formula & case & theory & remark & result \\
\hline
am-InGaZnO4 & O atom (bonded to 1 In, 1 Ga and 2 Zn; 3.00 Å from the defect) at interstitial H (charge +1; as a hydroxyl; nearest metals Zn at 2.3 Å, Ga at 2.5 Å, Zn at 2.6 Å, Ga at 2.7 Å and Zn at 3.4 Å) & DFT (r2SCAN) & such values missed their lab check; a learned potential made the glass & quadrupole coupling C_Q of ¹⁷O 3.34 MHz; field-gradient asymmetry η 0.48 \\
amorphous indium gallium zinc oxide with an atomic ratio of In:Ga:Zn = 10:1:1 & O atom (bonded to 4 In; 3.90 Å from the defect) at interstitial H (charge +1; as a hydroxyl; nearest metals Ga at 2.4 Å, In at 2.6 Å, In at 2.9 Å, In at 3.1 Å and In at 3.3 Å) & LAK on r2SCAN geometries & such values missed their lab check; a learned potential made the glass; includes a lasting rearrangement of the glass & quadrupole coupling C_Q of ¹⁷O 1.87 MHz \\
am-In2O3 & O atom (bonded to 4 In; 3.46 Å from the defect) at interstitial H (charge +1; as a hydroxyl; nearest metals In at 2.5 Å, In at 2.5 Å, In at 2.7 Å, In at 2.8 Å and In at 2.9 Å) & DFT (r2SCAN) & such values missed their lab check; a learned potential made the glass & quadrupole coupling C_Q of ¹⁷O -3.31 MHz; field-gradient asymmetry η 0.79 \\
amorphous indium gallium zinc oxide with an atomic ratio of In:Ga:Zn = 1:3:6 & O atom (bonded to 2 Ga and 2 Zn; 2.51 Å from the defect) at an O vacancy (charge +2; the missing O was bonded to 1 Ga and 2 Zn; nearest metals Zn at 1.9 Å, Ga at 2.4 Å, Zn at 2.5 Å, Ga at 2.8 Å and Zn at 3.6 Å) & HSE06 on r2SCAN geometries & such values missed their lab check; a learned potential made the glass & quadrupole coupling C_Q of ¹⁷O 2.45 MHz \\
amorphous indium gallium zinc oxide with an atomic ratio of In:Ga:Zn = 4:2:3 & O atom (bonded to 3 In; 2.62 Å from the defect) at an O vacancy holding one H (charge +1; as H on metal; the missing O was bonded to 2 In and 2 Ga; nearest metals Ga at 1.8 Å, Ga at 2.1 Å, In at 2.5 Å, In at 2.5 Å and Zn at 3.2 Å) & HSE06 on r2SCAN geometries & such values missed their lab check; a learned potential made the glass & quadrupole coupling C_Q of ¹⁷O 5.94 MHz \\
am-Ga2O3 & O atom (bonded to 3 Ga at 1.85 to 1.94 Å), defect-free, melt-quenched sample 3 & r2SCAN with semicore states & such values missed their lab check; a learned potential made the glass & quadrupole coupling C_Q of ¹⁷O 4.82 MHz \\
a-GaZnO (Ga:Zn = 1:5) & O atom (bonded to 4 Zn; 3.57 Å from the defect) (the higher in coupling of 2 such) at an O vacancy holding one H (charge -1; as H on metal; the missing O was bonded to 4 Zn; nearest metals Zn at 1.4 Å, Zn at 1.6 Å, Zn at 1.8 Å, Zn at 2.2 Å and Zn at 3.6 Å) & DFT (r2SCAN) & such values missed their lab check; a learned potential made the glass; metals trap two of the electrons, and in HSE06 such forms are almost never as stable as charge +1 & quadrupole coupling C_Q of ¹⁷O 3.39 MHz; field-gradient asymmetry η 0.43 \\
amorphous indium gallium zinc oxide with an atomic ratio of In:Ga:Zn = 2:1:1 & O atom (bonded to 1 In, 1 Ga and 1 Zn; 3.43 Å from the defect) at interstitial H (charge -1; as H on metal; nearest metals In at 1.7 Å, In at 2.1 Å, Zn at 2.5 Å, In at 3.2 Å and In at 3.4 Å) & DFT (r2SCAN) & such values missed their lab check; a learned potential made the glass; usually not the lowest form at this charge; includes a lasting rearrangement of the glass; the sign means little, as η is near 1 & quadrupole coupling C_Q of ¹⁷O 4.03 MHz; field-gradient asymmetry η 0.96 \\
a-InGaO (In:Ga = 3:1) & O atom (bonded to 4 In; 3.12 Å from the defect) at interstitial H (charge +1; as a hydroxyl; nearest metals Ga at 2.3 Å, In at 2.6 Å, In at 2.8 Å, In at 3.0 Å and In at 3.0 Å) & LAK on r2SCAN geometries & such values missed their lab check; a learned potential made the glass & quadrupole coupling C_Q of ¹⁷O 2.97 MHz \\
a-InZnO (In:Zn = 1:1) & O atom (bonded to 3 In and 1 Zn; to 2 In and 1 Zn without the defect; 3.86 Å from the defect) at an O vacancy (charge 0; the missing O was bonded to 2 In and 1 Zn; nearest metals In at 1.7 Å, Zn at 1.7 Å, In at 1.8 Å, Zn at 3.4 Å and Zn at 3.5 Å) & LAK on r2SCAN geometries & such values missed their lab check; a learned potential made the glass & quadrupole coupling C_Q of ¹⁷O 3.87 MHz \\
amorphous indium gallium zinc oxide with an atomic ratio of In:Ga:Zn = 1:1:2 & O atom (bonded to 1 Ga and 3 Zn; 2.72 Å from the defect) at an O vacancy (charge +2; the missing O was bonded to 2 In and 2 Zn; nearest metals Zn at 1.7 Å, In at 2.6 Å, Ga at 3.0 Å, Zn at 3.1 Å and Zn at 3.2 Å) & LAK on r2SCAN geometries & such values missed their lab check; a learned potential made the glass; includes a lasting rearrangement of the glass; the sign means little, as η is near 1 & quadrupole coupling C_Q of ¹⁷O -1.93 MHz \\
a-InZnO (In:Zn = 1:2) & O atom (neighbours Zn at 2.02 Å (which has 4 O), Zn at 2.06 Å (4 O), Zn at 2.08 Å (4 O), In at 2.13 Å (5 O); 2.32 Å from the defect) at an O vacancy (charge +2; the missing O was bonded to 3 In and 2 Zn; nearest metals Zn at 2.2 Å, In at 2.4 Å, In at 2.4 Å, Zn at 2.4 Å and In at 2.6 Å) & DFT (r2SCAN) & such values missed their lab check; a learned potential made the glass & quadrupole coupling C_Q of ¹⁷O 3.48 MHz; field-gradient asymmetry η 0.49 \\
amorphous In-Ga-Zn oxide (In:Ga:Zn = 5:1:3) & O atom (bonded to 2 In and 2 Zn; 2.52 Å from the defect) at an O vacancy (charge 0; the missing O was bonded to 2 In and 2 Zn; nearest metals In at 1.4 Å, Zn at 1.8 Å, Zn at 2.6 Å, In at 2.6 Å and Zn at 3.1 Å) & HSE06 on r2SCAN geometries & such values missed their lab check; a learned potential made the glass; the sign means little, as η is near 1 & quadrupole coupling C_Q of ¹⁷O 2.14 MHz \\
a-InGaO (In:Ga = 1:1) & O atom (bonded to 1 In and 2 Ga at 1.83 to 2.13 Å), defect-free, melt-quenched sample 1 & LAK on r2SCAN geometries & such values missed their lab check; a learned potential made the glass & quadrupole coupling C_Q of ¹⁷O 4.09 MHz \\
amorphous indium gallium zinc oxide with an atomic ratio of In:Ga:Zn = 1:1:4 & O atom (bonded to 2 In and 2 Zn; 2.90 Å from the defect) at an O vacancy holding one H (charge +1; as H on metal; the missing O was bonded to 4 Zn; nearest metals Zn at 2.1 Å, Zn at 2.3 Å, Zn at 2.4 Å, Zn at 2.6 Å and Zn at 3.3 Å) & LAK on r2SCAN geometries & such values missed their lab check; a learned potential made the glass; includes a lasting rearrangement of the glass & quadrupole coupling C_Q of ¹⁷O -2.23 MHz \\
amorphous indium gallium zinc oxide with an atomic ratio of In:Ga:Zn = 1:2:1 & O atom (neighbours Ga at 1.83 Å (which has 4 O), Ga at 1.90 Å (4 O), Zn at 2.08 Å (4 O); 2.48 Å from the defect) at an O vacancy (charge +2; the missing O was bonded to 1 In, 2 Ga and 1 Zn; nearest metals Ga at 2.4 Å, Zn at 2.5 Å, In at 2.5 Å, Ga at 2.8 Å and Ga at 3.6 Å) & DFT (r2SCAN) & such values missed their lab check; a learned potential made the glass & quadrupole coupling C_Q of ¹⁷O 5.92 MHz; field-gradient asymmetry η 0.20 \\
amorphous indium gallium zinc oxide with an atomic ratio of In:Ga:Zn = 4:1:1 & O atom (bonded to 3 In at 2.05 to 2.15 Å), defect-free, melt-quenched sample 2 & HSE06 on r2SCAN geometries & such values missed their lab check; a learned potential made the glass & quadrupole coupling C_Q of ¹⁷O 5.42 MHz \\
amorphous indium gallium zinc oxide with an atomic ratio of In:Ga:Zn = 2:2:1 & O atom (bonded to 2 In and 1 Ga; 3.17 Å from the defect) at interstitial H (charge +1; as a hydroxyl; nearest metals Ga at 2.4 Å, Ga at 2.4 Å, In at 2.9 Å, In at 3.1 Å and Ga at 3.1 Å) & LAK on r2SCAN geometries & such values missed their lab check; a learned potential made the glass & quadrupole coupling C_Q of ¹⁷O -3.62 MHz \\
amorphous indium gallium zinc oxide with an atomic ratio of In:Ga:Zn = 3:1:2 & O atom (bonded to 2 In and 2 Zn at 1.95 to 2.21 Å), defect-free, melt-quenched sample 3 & LAK on r2SCAN geometries & such values missed their lab check; a learned potential made the glass & quadrupole coupling C_Q of ¹⁷O 0.71 MHz \\
a-GaZnO (Ga:Zn = 1:2) & O atom (bonded to 2 Ga and 2 Zn; 3.02 Å from the defect) at interstitial H (charge +1; as a hydroxyl; nearest metals Zn at 2.3 Å, Zn at 2.4 Å, Ga at 2.5 Å, Zn at 2.5 Å and Zn at 2.6 Å) & DFT (r2SCAN) & such values missed their lab check; a learned potential made the glass & quadrupole coupling C_Q of ¹⁷O -2.60 MHz; field-gradient asymmetry η 0.71 \\
amorphous indium gallium zinc oxide with an atomic ratio of In:Ga:Zn = 5:1:6 & O atom (bonded to 2 In and 1 Zn; to 4 In without the defect; 2.53 Å from the defect) at interstitial H (charge -1; as H on metal; nearest metals In at 1.9 Å, In at 1.9 Å, In at 2.8 Å, Zn at 3.0 Å and Zn at 3.2 Å) & LAK on r2SCAN geometries & such values missed their lab check; a learned potential made the glass; usually not the lowest form at this charge & quadrupole coupling C_Q of ¹⁷O -4.04 MHz \\
amorphous In-Ga-Zn oxide (In:Ga:Zn = 1:3:2) & O atom (bonded to 2 In, 1 Ga and 1 Zn; 2.72 Å from the defect) at an O vacancy holding one H (charge -1; as H on metal; the missing O was bonded to 2 In and 1 Ga; nearest metals In at 1.4 Å, In at 1.8 Å, Ga at 2.3 Å, Zn at 3.4 Å and Zn at 3.4 Å) & HSE06 on r2SCAN geometries & such values missed their lab check; a learned potential made the glass; metals trap two of the electrons, and in HSE06 such forms are almost never as stable as charge +1 & quadrupole coupling C_Q of ¹⁷O -2.91 MHz \\